DFT-PBEsol gives monoclinic TaVW₂ in P2/m a resistivity at 300 K of 8 μΩ cm.
r2SCAN-L gives MgTi₂O₄ spinel in Fd-3m a density of states within about 0.4 eV of the Fermi level of 0.622 states/eV per atom.
r2SCAN+D3(BJ)-ATM gives orthorhombic Rb₂Cu₂SSe in Amm2 a static dielectric constant of 7.
DFT-PBEsol predicts that tetragonal CaScSb in P4/nmm has a density of states within about 0.2 eV of the Fermi level of 1.110 states/eV per atom, a shear modulus (Hill average) of 32.18 GPa, a Young's modulus (Hill average) of 80.08 GPa, an elastic constant C11 of 88.56 GPa, an elastic constant C12 of 31.80 GPa and an elastic constant C13 of 32.29 GPa.